{"compound": "HfO2", "space_group": "Pca21", "system": "Zr on Hf's site next to a vacancy of O, charge +1, spin 1/2, on the O site with 3 Hf at a mean 2.10 Å, about C1 symmetry, nucleus: O with 4 Hf at 2.09 to 2.34 Å, 4.46 Å from the atom with the most spin", "method": "DD-PBE0 on HSE06 geometries", "remark": "the electron may be partly the host's own; the sign means little, as η is near 1", "¹⁷O NQCC [MHz]": 0.96}
{"compound": "rutile titanium dioxide", "system": "Co_Ti center, charge +2, spin 3/2, about Cs symmetry, nucleus: O with 1 Co at 1.83 Å and 2 Ti at 2.17 to 2.20 Å, with the most spin, mean of 2 alike", "method": "r²SCAN on HSE06 geometries", "remark": "a lower, rearranged state exists", "¹⁷O NQCC [MHz]": -7.05, "Voronoi spin population of the atom [electrons]": 0.636}
{"compound": "α-quartz germanium dioxide", "system": "Hf_Ge-V_O, charge +1, spin 1/2, about C1 symmetry, nucleus: O with 2 Ge at 1.74 to 1.75 Å, 3.36 Å from the atom with the most spin", "method": "r²SCAN on HSE06 geometries", "remark": "this charge is never the stable one", "¹⁷O NQCC [MHz]": -7.22, "Voronoi spin population of the atom [electrons]": 0.012}
{"compound": "HfZrO4", "space_group": "Pc", "system": "W on Hf's site next to Y on Zr's site, polar orthorhombic phase, Hf and Zr in alternate (001) planes, charge -1, spin 1, about C1 symmetry, nucleus: O with 1 W at 2.10 Å, 2 Zr at 2.15 to 2.30 Å and 1 Hf at 2.22 Å, 2.1 Å from the atom with the most spin", "method": "r²SCAN on HSE06 geometries", "remark": "the sign means little, as η is near 1", "¹⁷O NQCC [MHz]": -1.41}
{"compound": "alpha-alumina", "system": "Cl_O-Ga_Al, charge 0, spin 1/2, about C1 symmetry, nucleus: O with 3 Al at 1.81 to 1.90 Å and 1 Ga at 2.03 Å, 2.03 Å from the atom with the most spin", "method": "PBEsol on HSE06 geometries", "remark": "this charge is never the stable one; the sign means little, as η is near 1", "¹⁷O NQCC [MHz]": -1.30}
{"compound": "MgO", "space_group": "Fm-3m", "system": "N on O's site next to a vacancy of Mg, charge -1, spin 1, about C2v symmetry, nucleus: O with 6 Mg at 2.08 to 2.14 Å, 2.93 Å from the atom with the most spin, mean of 2 alike", "method": "r²SCAN on HSE06 geometries", "¹⁷O NQCC [MHz]": -0.99, "Voronoi spin population of the atom [electrons]": 0.051}
{"compound": "monoclinic zirconia", "space_group": "No. 14", "system": "Ca_Zr-N_O, charge +2, spin 1/2, on the O site with 3 Zr at a mean 2.09 Å, about C1 symmetry, nucleus: O with 1 N at 1.37 Å and 3 Zr at 2.27 to 2.39 Å, 1.37 Å from the atom with the most spin", "method": "r²SCAN on HSE06 geometries", "¹⁷O NQCC [MHz]": -12.1, "Voronoi spin population of the atom [electrons]": 0.113}
{"compound": "zircon-type hafnium silicate", "system": "Ti_Hf-H_i, charge 0, spin 1/2, about C1 symmetry, nucleus: O with 1 Si at 1.62 Å, 1 Ti at 2.14 Å and 1 Hf at 2.23 Å, 2.14 Å from the atom with the most spin", "method": "PBEsol on HSE06 geometries", "remark": "the sign means little, as η is near 1", "¹⁷O NQCC [MHz]": 2.67}
{"compound": "cubic Y2O3", "space_group": "Ia-3", "system": "vacancy of O next to a vacancy of Y, charge -2, spin 1/2, on the Y site with 6 O at a mean 2.28 Å, about C1 symmetry, nucleus: O with 4 Y at 2.22 to 2.34 Å, 4.29 Å from the atom with the most spin", "method": "HSE06", "remark": "the sign means little, as η is near 1", "¹⁷O NQCC [MHz]": 0.75, "asymmetry parameter of the electric-field-gradient (EFG) tensor": 0.91}
{"compound": "ZrSiO4", "space_group": "I41/amd", "system": "F on O's site next to P on Si's site, charge +1, spin 1/2, about Cs symmetry, nucleus: O with 1 P at 1.54 Å and 2 Zr at 2.22 to 2.41 Å, 1.54 Å from the atom with the most spin, mean of 2 alike", "method": "r²SCAN on HSE06 geometries", "remark": "this charge is never the stable one", "¹⁷O NQCC [MHz]": -5.12, "Voronoi spin population of the atom [electrons]": 0.087}
{"compound": "beta-gallium oxide", "system": "F_O-Mg_Ga, charge +1, spin 1/2, on the O site with 3 Ga at a mean 1.91 Å and the Ga site with 6 O at a mean 2.00 Å, about C1 symmetry, nucleus: O with 3 Ga at 1.84 to 1.97 Å, 3.04 Å from the atom with the most spin", "method": "r²SCAN on HSE06 geometries", "¹⁷O NQCC [MHz]": 4.16, "Voronoi spin population of the atom [electrons]": 0.041}
{"compound": "tetragonal strontium titanate", "space_group": "No. 140", "system": "substitutional vanadium on the Ti site, charge -1, spin 1, about C1 symmetry, nucleus: O with 1 Ti at 1.88 Å, 1 V at 1.99 Å and 3 Sr at 2.66 to 2.76 Å, 1.99 Å from the atom with the most spin, mean of 2 alike", "method": "r²SCAN on HSE06 geometries", "remark": "some of the distortion may be the host's own", "¹⁷O NQCC [MHz]": -1.10, "Voronoi spin population of the atom [electrons]": 0.002}
{"compound": "IGZO", "space_group": "No. 10", "system": "Co_Ga center, Ga and Zn ordered in rows, charge -1, spin 3/2, about Cs symmetry, nucleus: O with 2 Zn at 1.94 Å, 1 Co at 2.00 Å and 1 Ga at 2.01 Å, 2.0 Å from the atom with the most spin", "method": "r²SCAN on HSE06 geometries", "¹⁷O NQCC [MHz]": 0.78, "Voronoi spin population of the atom [electrons]": 0.069}
{"compound": "quartz (silica)", "space_group": "No. 154", "system": "Hf_Si-Sn_Si, charge +1, spin 1/2, about C1 symmetry, nucleus: O with 1 Si at 1.61 Å and 1 Hf at 1.89 Å, 2.54 Å from the atom with the most spin", "method": "r²SCAN on HSE06 geometries", "¹⁷O NQCC [MHz]": -2.47, "Voronoi spin population of the atom [electrons]": 0.052}